First-principles data

Within HSE06, the Fe–N complex (Fe$_{Ga}$–N$_{i}$) in GaN (charge -1, spin 3/2, about Cs symmetry, nucleus: Ga with 4 N at 1.92 to 1.96 Å, 3.06 Å from the atom with the most spin, mean of 2 alike) (remark: the isotropic part lacks core polarization) is found to have a gallium-69 hyperfine parameter along the principal axis of weakest coupling of 6.47 MHz, a ⁶⁹Ga principal hyperfine coupling constant (second largest in magnitude) of 7.34 MHz and a largest-magnitude principal value of the ⁶⁹Ga hyperfine tensor of 9.51 MHz.